A (10-10)-oriented surface of Mo3V3Sb2 in R32 (film 8.1 angstroms in thickness) was studied in LDA, where its density of states within about 0.2 eV of the Fermi energy equals 0.918 states/eV per atom.

Co replacing Fe (CoFe) in L12 GaFe3 (1-in-24 replacement) was studied in PBEsol, where its lattice parameter a equals 3.598 Å, its mean dopant–neighbour distance over the 12 closest atoms equals 2.539 Å and its atomic volume change ΔΩ/Ω_0 equals -0.025 %.

Within PBEsol, the (110) surface of BaVS3 in C2221 (11.4 Å film) is found to have a density of states within about 0.2 eV of the Fermi energy of 0.645 states/eV per atom, a spin polarization near the Fermi level of 69.31 % and a maximum spin magnetic moment on a single atom of 0.663 Bohr magnetons.

Within r²SCAN+D3(BJ)-ATM, a (100)-oriented surface of BiAgBaS3 in P21/m (film 8.2 angstroms in thickness) is found to have a VBM depth below vacuum of 5.05 eV.

A (11-20)-oriented surface of Sn2Pd4ScMg in R-3m (film 11.4 angstroms in thickness) was studied in v2-sregTM, where its work function φ equals 4.19 eV.

Within r²SCAN+rVV10, a neutral Mo vacancy (VMo) (15-fold site) in NiMo9Si6 in C2 (32-atom supercell) is found to have a density of states within about 0.4 eV of the Fermi energy of 0.594 states/eV per atom.

Within EAM (force field), Ag8Ti in I4/mmm is found to have an elastic tensor component C44 of 47.31 GPa, a highest Γ-point phonon frequency of the simulation cell of 208.4 cm^-1, a ν_VRH of 0.356, an isotropic aggregate V_P of 3.714 km/s, a transverse sound velocity v_t of the polycrystalline aggregate of 1.756 km/s and a Θ_D (elastic) of 227.8 K.

Within r²SCAN, Ca replacing Hf (CaHf) in polar orthorhombic HfO2 in Pca21 (1-in-8 replacement) is found to have a total spin moment m_s of the cell of 2 Bohr magnetons and a maximum spin magnetic moment on a single atom of 0.488 Bohr magnetons.

A (001)-oriented surface of PtCo in I41/amd (film 9.4 angstroms in thickness) was studied in HSE06 (remark: doubtful: the cells may be in different spin or electronic states, so their differences needn't come from the stated change), where its density of states within about 0.2 eV of the Fermi energy equals 0.372 states/eV per atom, its spin polarization near the Fermi level equals -56.11 % and its maximum spin magnetic moment on a single atom equals 2.437 Bohr magnetons.

ordered Ag2CdSnTe3.75Se0.25 in Cm was studied in revPBE0, where its calculated largest energy gap near the Fermi level equals 1.284 eV and its calculated occupied-unoccupied gap equals 1.284 eV.

A15 V3Sb was studied in HSE06, where its density of states within about 0.4 eV of the Fermi energy equals 0.356 states/eV per atom.

Within vdW-DF-C09, YRuIn5 in P4/mmm is found to have a density of states within about 0.4 eV of the Fermi energy of 0.418 states/eV per atom.